DFT results

- a shorted capacitor of wurtzite Al0.86Sc0.14N (0001) between Mo(111) electrodes, 8 cation planes thick, ordered alloy with zigzag chains of the rarer cation, bcc Mo strained to fit the film, abrupt single-domain model: PBEsol on r2SCAN+rVV10 geometries (remark: the same calculation in HSE06 missed its lab check; the electrode is strained by up to 5.8%) φBn at the interface where P points from the electrode into the film 1.44 eV, n-type Schottky barrier with polarisation pointing towards the interface 1.19 eV, Schottky barrier for holes ΦBp (P away from the contact) 1.94 eV, p-type Schottky barrier with polarisation pointing towards the interface 2.18 eV
- ferroelectric orthorhombic (Pca2_1) ZrO2(111) sandwiched between short-circuited Al(111) electrodes, 6-cation-layer monodomain film, abrupt interfaces, face-centered cubic aluminum strained to match, cubic fluorite as the polarization reference: TASK on r2SCAN+rVV10 geometries (remark: the same calculation in HSE06 missed its lab check) φBn at the interface where P points from the electrode into the film 1.12 eV, n-type Schottky barrier with polarisation pointing towards the interface 1.27 eV, Schottky barrier for holes ΦBp (P away from the contact) 4.00 eV, p-type Schottky barrier with polarisation pointing towards the interface 3.84 eV
- a shorted capacitor of tetragonal (P4mm) BaTiO3 (001) between SrO-ended SrRuO3(001) electrodes, 17 cation planes thick, ending in TiO2, cubic perovskite SrRuO3 strained to fit the film, abrupt single-domain model: RPBE on r2SCAN+rVV10 geometries (remark: the same calculation in HSE06 missed its lab check; a band edge may be pinned at the Fermi level) φBn at the interface where P points from the electrode into the film 0.89 eV, n-type Schottky barrier with polarisation pointing towards the interface 0.23 eV, Schottky barrier for holes ΦBp (P away from the contact) 1.00 eV, p-type Schottky barrier with polarisation pointing towards the interface 1.66 eV
- TaN(001)/Pca2_1-Hf0.5Zr0.5O2(001)/TaN(001) capacitor under short-circuit boundary conditions, tFE = 8 cation layers, ordered cations, B1-TaN strained to the FE lattice, abrupt monodomain model, P vs. cubic fluorite: LDA on r2SCAN+rVV10 geometries (remark: the same calculation in HSE06 missed its lab check; the electrode is strained by up to 6.9%) φBn at the interface where P points from the electrode into the film 1.18 eV, n-type Schottky barrier with polarisation pointing towards the interface 0.90 eV, Schottky barrier for holes ΦBp (P away from the contact) 2.81 eV, p-type Schottky barrier with polarisation pointing towards the interface 3.08 eV
- short-circuited Rh(111)/HfO2(001)/Rh(111) capacitor with a polar Pca2_1 film, 8-cation-layer monodomain film, abrupt interfaces, face-centered cubic rhodium strained to match, cubic fluorite as the polarization reference: r2SCAN+rVV10 (remark: the same calculation in HSE06 missed its lab check; the electrode is strained by up to 5.8%) φBn at the interface where P points from the electrode into the film 2.55 eV, n-type Schottky barrier with polarisation pointing towards the interface 2.96 eV, Schottky barrier for holes ΦBp (P away from the contact) 2.46 eV, p-type Schottky barrier with polarisation pointing towards the interface 2.05 eV
- wurtzite Al0.67Sc0.33N(0001) capacitor with short-circuited Al(111) electrodes, 8 cation planes thick, ordered alloy with zigzag chains of the rarer cation, fcc Al strained to fit the film, abrupt single-domain model, with 1 N removed and 1 O added for each outermost cation at its top interface, polarized toward the top interface: HSE06 band edges on the r2SCAN+rVV10 line-up (remark: this method missed its lab check; an electrode reconstructed; carriers spilled into the film in r2SCAN+rVV10, so barriers and fields reflect a pinned band edge, not the interface) φBn at the interface where P points from the electrode into the film 1.04 eV, n-type Schottky barrier with polarisation pointing towards the interface -0.14 eV, Schottky barrier for holes ΦBp (P away from the contact) 2.88 eV, p-type Schottky barrier with polarisation pointing towards the interface 4.06 eV
- (0001)-oriented wurtzite GaN between short-circuited (110)-oriented CoAl electrodes, 8 cation layers thick, CsCl-type CoAl strained to match the film, abrupt interfaces, single domain: RPBE on r2SCAN+rVV10 geometries (remark: the same calculation in HSE06 missed its lab check; sensitive to spin; in GaN, electron barriers came out too high and hole barriers too low) φBn at the interface where P points from the electrode into the film 0.43 eV, n-type Schottky barrier with polarisation pointing towards the interface 1.21 eV, Schottky barrier for holes ΦBp (P away from the contact) 1.57 eV, p-type Schottky barrier with polarisation pointing towards the interface 0.79 eV
- short-circuited LaNiO3/BaTiO3/LaNiO3 (001) capacitor with a tetragonal P4mm film and LaO-terminated electrodes, thickness 17 cation planes, terminated by TiO2, LaNiO3 in the cubic perovskite structure strained to match the ferroelectric, abrupt junctions, single-domain state: LDA on r2SCAN+rVV10 geometries (remark: the same calculation in HSE06 missed its lab check; carriers spilled into the film in r2SCAN+rVV10, so barriers and fields reflect a pinned band edge, not the interface) φBn at the interface where P points from the electrode into the film 0.47 eV, n-type Schottky barrier with polarisation pointing towards the interface -0.38 eV, Schottky barrier for holes ΦBp (P away from the contact) 1.29 eV, p-type Schottky barrier with polarisation pointing towards the interface 2.14 eV
- wurtzite Al0.67Sc0.33N(0001) capacitor with short-circuited Pt(111) electrodes, 8 cation planes thick, ordered alloy with zigzag chains of the rarer cation, fcc Pt strained to fit the film, abrupt single-domain model, with Mg in place of all the outermost cations at its top interface, polarized away from the top interface: RPBE on r2SCAN+rVV10 geometries (remark: the same calculation in HSE06 missed its lab check) φBn at the interface where P points from the electrode into the film 1.89 eV, n-type Schottky barrier with polarisation pointing towards the interface 1.88 eV, Schottky barrier for holes ΦBp (P away from the contact) 1.04 eV, p-type Schottky barrier with polarisation pointing towards the interface 1.04 eV
- (001)-oriented polar orthorhombic HfO2 (space group Pca2_1) between short-circuited nitrogen-terminated WN(0001) electrodes, tFE = 8 cation layers, WN (NiAs type) strained to the FE, abrupt interfaces, single domain, P referenced to Fm-3m fluorite: r2SCAN+rVV10 (remark: the same calculation in HSE06 missed its lab check; the electrode is strained by up to 6.7%; an electrode reconstructed) φBn at the interface where P points from the electrode into the film 1.95 eV, n-type Schottky barrier with polarisation pointing towards the interface 4.52 eV, Schottky barrier for holes ΦBp (P away from the contact) 3.14 eV, p-type Schottky barrier with polarisation pointing towards the interface 0.57 eV
- hexagonal wurtzite Al0.67Sc0.33N(0001) slab between the Ti-terminated (111) surfaces of two TiN electrodes shorted together, 8-cation-layer film, minority cations ordered in zigzag chains, NaCl-type TiN electrodes strained to the film's lattice, monodomain, sharp interfaces: LDA on r2SCAN+rVV10 geometries (remark: the same calculation in HSE06 missed its lab check; the electrode is strained by up to 5.6%) φBn at the interface where P points from the electrode into the film 0.54 eV, n-type Schottky barrier with polarisation pointing towards the interface 1.45 eV, Schottky barrier for holes ΦBp (P away from the contact) 2.33 eV, p-type Schottky barrier with polarisation pointing towards the interface 1.42 eV
- short-circuited Ta(110)/ZrO2(001)/Ta(110) capacitor with a polar Pca2_1 film, single-domain ferroelectric 8 cation planes thick, misfit taken up by straining bcc Ta, abrupt interfaces, taking P = 0 for cubic fluorite: r2SCAN+rVV10 (remark: the same calculation in HSE06 missed its lab check) φBn at the interface where P points from the electrode into the film 1.05 eV, n-type Schottky barrier with polarisation pointing towards the interface 1.26 eV, Schottky barrier for holes ΦBp (P away from the contact) 3.39 eV, p-type Schottky barrier with polarisation pointing towards the interface 3.18 eV
- shorted BaTiO3-based FeCAP (P4mm phase, (001) orientation) with Al(001) electrodes, 17 cation planes thick, ending in TiO2, fcc Al strained to fit the film, abrupt single-domain model: LDA on r2SCAN+rVV10 geometries (remark: the same calculation in HSE06 missed its lab check; carriers spilled into the film in r2SCAN+rVV10, so barriers and fields reflect a pinned band edge, not the interface) φBn at the interface where P points from the electrode into the film -0.25 eV, n-type Schottky barrier with polarisation pointing towards the interface -0.23 eV, Schottky barrier for holes ΦBp (P away from the contact) 2.01 eV, p-type Schottky barrier with polarisation pointing towards the interface 2.00 eV
- shorted PbTiO3-based FeCAP (P4mm phase, (001) orientation) with Rh(001) electrodes, 17 cation planes thick, ending in PbO, fcc Rh strained to fit the film, abrupt single-domain model: PBEsol with a finer k-mesh on r2SCAN+rVV10 geometries (remark: the same calculation in HSE06 missed its lab check) φBn at the interface where P points from the electrode into the film 0.84 eV, n-type Schottky barrier with polarisation pointing towards the interface 0.64 eV, Schottky barrier for holes ΦBp (P away from the contact) 0.86 eV, p-type Schottky barrier with polarisation pointing towards the interface 1.06 eV
- shorted MFM stack of CoAl(110)/o-HfO2(001) (Pca21)/CoAl(110), tFE = 8 cation layers, CoAl (CsCl type) strained to the FE, abrupt interfaces, single domain, P referenced to Fm-3m fluorite: PBEsol with a finer k-mesh on r2SCAN+rVV10 geometries (remark: the same calculation in HSE06 missed its lab check; the electrode is strained by up to 7.3%) φBn at the interface where P points from the electrode into the film 1.52 eV, n-type Schottky barrier with polarisation pointing towards the interface 2.35 eV, Schottky barrier for holes ΦBp (P away from the contact) 2.94 eV, p-type Schottky barrier with polarisation pointing towards the interface 2.11 eV
- ZrB2(0001)/w-Al0.67Sc0.33N(0001)/ZrB2(0001) junction in short circuit with B termination of both electrodes, ZrB2 of AlB2 structure type constrained to the film's in-plane cell, ordered alloy 8 cationic layers thick with minority cations along zigzag chains, one domain, sharp interfaces: LDA on r2SCAN+rVV10 geometries (remark: the same calculation in HSE06 missed its lab check) φBn at the interface where P points from the electrode into the film 0.96 eV, n-type Schottky barrier with polarisation pointing towards the interface 1.96 eV, Schottky barrier for holes ΦBp (P away from the contact) 2.01 eV, p-type Schottky barrier with polarisation pointing towards the interface 1.02 eV
- shorted PbTiO3-based FeCAP (P4mm phase, (001) orientation) with Pt(001) electrodes, 17 cation planes thick, ending in PbO, fcc Pt strained to fit the film, abrupt single-domain model, with La in place of all the outermost cations at its top interface, polarized toward the top interface: r2SCAN+rVV10 (remark: the same calculation in HSE06 missed its lab check; carriers spilled into the film in r2SCAN+rVV10, so barriers and fields reflect a pinned band edge, not the interface) φBn at the interface where P points from the electrode into the film 1.10 eV, n-type Schottky barrier with polarisation pointing towards the interface -0.42 eV, Schottky barrier for holes ΦBp (P away from the contact) 0.86 eV, p-type Schottky barrier with polarisation pointing towards the interface 2.38 eV
- shorted PbTiO3-based FeCAP (P4mm phase, (001) orientation) with Ag(001) electrodes, 17 cation planes thick, ending in PbO, fcc Ag strained to fit the film, abrupt single-domain model: PBEsol on r2SCAN+rVV10 geometries (remark: the same calculation in HSE06 missed its lab check; the electrode is strained by up to 5.0%; sensitive to the k-mesh; a band edge is near the Fermi level in r2SCAN+rVV10, so carriers may spill into the film) φBn at the interface where P points from the electrode into the film 1.35 eV, n-type Schottky barrier with polarisation pointing towards the interface 0.03 eV, Schottky barrier for holes ΦBp (P away from the contact) 0.27 eV, p-type Schottky barrier with polarisation pointing towards the interface 1.59 eV
- short-circuited Mo(110)/Hf0.5Zr0.5O2(001)/Mo(110) capacitor with a polar Pca2_1 film, tFE = 8 cation layers, cation-ordered, Mo (bcc) strained to the FE, abrupt interfaces, single domain, P referenced to Fm-3m fluorite: TASK on r2SCAN+rVV10 geometries (remark: the same calculation in HSE06 missed its lab check) φBn at the interface where P points from the electrode into the film 1.94 eV, n-type Schottky barrier with polarisation pointing towards the interface 1.72 eV, Schottky barrier for holes ΦBp (P away from the contact) 3.40 eV, p-type Schottky barrier with polarisation pointing towards the interface 3.62 eV
- shorted MFM stack of NiAl(110)/o-ZrO2(001) (Pca21)/NiAl(110), tFE = 8 cation layers, NiAl (CsCl type) strained to the FE, abrupt interfaces, single domain, P referenced to Fm-3m fluorite: PBEsol on r2SCAN+rVV10 geometries (remark: the same calculation in HSE06 missed its lab check; the electrode is strained by up to 7.8%; an electrode reconstructed) φBn at the interface where P points from the electrode into the film 1.23 eV, n-type Schottky barrier with polarisation pointing towards the interface 0.87 eV, Schottky barrier for holes ΦBp (P away from the contact) 2.64 eV, p-type Schottky barrier with polarisation pointing towards the interface 2.99 eV
- a shorted capacitor of tetragonal (P42/nmc) ZrO2 (100) between Mo(110) electrodes, 8 cation planes thick, clamped to the polar phase's lattice, pseudocubic indices, fourfold axis in the plane along the polar phase's long axis, bcc Mo strained to fit the film, abrupt single-domain model: RPBE on r2SCAN+rVV10 geometries (remark: the same calculation in HSE06 missed its lab check) electron barrier height averaged over both interfaces 0.72 eV, average p-type Schottky barrier height of the two interfaces 3.41 eV
- shorted MIM structure with titanium-terminated TiN(111) plates and a (100)-oriented P42/nmc ZrO2 dielectric, 8 cation planes thick, clamped to the polar phase's lattice, pseudocubic indices, fourfold axis in the plane along the polar phase's long axis, rock-salt TiN strained to fit the film, abrupt single-domain model: r2SCAN+rVV10 (remark: the same calculation in HSE06 missed its lab check; a band edge is near the Fermi level in r2SCAN+rVV10, so carriers may spill into the film) electron barrier height averaged over both interfaces 0.29 eV, average p-type Schottky barrier height of the two interfaces 4.35 eV
- a shorted capacitor of tetragonal (P4mm) PbTiO3 (001) between Ni-ended NiAl(001) electrodes, 17 cation planes thick, ending in TiO2, CsCl-type NiAl strained to fit the film, abrupt single-domain model: PBEsol on r2SCAN+rVV10 geometries (remark: the same calculation in HSE06 missed its lab check; carriers spilled into the film in r2SCAN+rVV10, so barriers and fields reflect a pinned band edge, not the interface) φBn at the interface where P points from the electrode into the film 0.55 eV, n-type Schottky barrier with polarisation pointing towards the interface -0.42 eV, Schottky barrier for holes ΦBp (P away from the contact) 1.09 eV, p-type Schottky barrier with polarisation pointing towards the interface 2.06 eV
- (001)-oriented polar orthorhombic Hf0.5Zr0.5O2 (space group Pca2_1) between short-circuited boron-terminated ZrB2(0001) electrodes, monodomain ordered-alloy ferroelectric 8 cation layers thick, AlB2-type ZrB2 constrained to its in-plane lattice, abrupt interfaces, polarization with respect to Fm-3m fluorite: HSE06 band edges on the r2SCAN+rVV10 line-up (remark: this method missed its lab check) φBn at the interface where P points from the electrode into the film 2.39 eV, n-type Schottky barrier with polarisation pointing towards the interface 2.78 eV, Schottky barrier for holes ΦBp (P away from the contact) 3.42 eV, p-type Schottky barrier with polarisation pointing towards the interface 3.03 eV